DFT results

| Crystal | Space group | Case | Theory | Remark | Substitutional energy [eV] |
|---|---|---|---|---|---|
| Ag7Cu2In3 | Pm | Sn substituting for In (12-fold site), 1 in 9 | PBEsol | - | 0.10 |
| B1 ZnO | - | Nb_Zn, 1 in 16 | HSE06 | doubtful: it includes the strain energy of another functional's geometry | 0.99 |
| In3BiTe4 | Pmmn, No. 59 | Pb_In (site 2 of 2), 1 in 12 | PBEsol | - | -0.09 |
| TiSn3S6Se2 | C2, No. 5 | Te_Se, 1 in 4 | HSE06 | - | 0.60 |